Calculations on Cs₃O₄RbRh (Cm) with DFT (PBEsol) yield a theoretical band gap of 0.32 eV.
Calculations on Cd₂HgSSe₂(11-20) (P3m1) (6.4 Å film) with HSE06 hybrid DFT yield a theoretical band gap of 2.07 eV.
With HSE06 hybrid DFT, we obtain for the (010) surface of IrRh2In3 (Cmmm) (19.7 Å film) a theoretical band gap of 0.00 eV.
Calculations on Ca₂Mg₃O₆Sr (C2/m) with AM05 yield a theoretical band gap of 3.85 eV.
Calculations on Ca₆GaZn₅(010) (Cmmm) (22.9 Å film) with vdW-DF yield a theoretical band gap of 0.00 eV.
With HISS, we obtain for La₂N₄W (Fddd) a theoretical band gap of 2.85 eV.
Calculations on Ir₅Mo₄V (P4/mmm) with vdW-DF-cx yield a theoretical band gap of 0.00 eV.
Calculations on CN₃Nb₃W(11-20) (P3m1) (4.4 Å film) with HSE06 hybrid DFT yield a theoretical band gap of 0.00 eV.
With rev-vdW-DF2, we obtain for SnTa₂Te₆ (P-1) a theoretical band gap of 0.00 eV.
With r2SCAN meta-GGA, we obtain for AlAs₅Ga₄InN (P3) a theoretical band gap of 0.00 eV.
Calculations on the (10-10) surface of Ti6BP2 (P-62m) (16.9 Å film) with BLYP yield a theoretical band gap of 0.00 eV.
Calculations on As₂Ga₃Sb(10-10) (P31m) (6.2 Å film) with HISS yield a theoretical band gap of 1.44 eV.
Calculations on a sheet of Ga4S3Te3 (Cm) (1 layer) with HSE06+D3(BJ) yield a theoretical band gap of 0.00 eV.
Calculations on Ca₅MgS₆(010) (C2/m) (5.9 Å film) with TASK yield a theoretical band gap of 3.10 eV.
With PBEsol+DMFT, we obtain for IrMn₃ (Fm-3m) a theoretical band gap of 0.00 eV. Experiment gives IrMn3 (L12 (AuCu3 type), Pm-3m) a band gap of 0 eV (metallic, no gap).
Calculations on AuInPdY (F-43m) with r²SCAN+SOC yield a theoretical band gap of 0.00 eV.
Calculations on Sc₈Ta(001) (I4/mmm) (9.0 Å film) with HSE03 yield a theoretical band gap of 0.00 eV.
With optB88-vdW, we obtain for IrLaSb(10-10) (P-62m) (19.4 Å film) a theoretical band gap of 0.00 eV.
With HSE12s, we obtain for AgBa₂O₄(001) (I4/mmm) (12.9 Å film) a theoretical band gap of 0.00 eV.
With HSE06 hybrid DFT, we obtain for Au₂Ge₂Sr(110) (P4/nmm) (6.7 Å film) a theoretical band gap of 0.00 eV.
With HSE06 hybrid DFT, we obtain for AlBaInPd₂(100) (P4/nmm) (6.8 Å film) a theoretical band gap of 0.00 eV.
With HSE06 hybrid DFT, we obtain for AgAl₂CuSe₈Zn₄ (Cm) a theoretical band gap of 1.19 eV.
Calculations on CuMg₅(10-10) (P-62m) (13.8 Å film) with DFT (PBEsol) yield a theoretical band gap of 0.00 eV.
Calculations on the (11-20) surface of TiCoSi4 (R-3m) (5.4 Å film) with DFT (PBEsol) yield a theoretical band gap of 0.00 eV.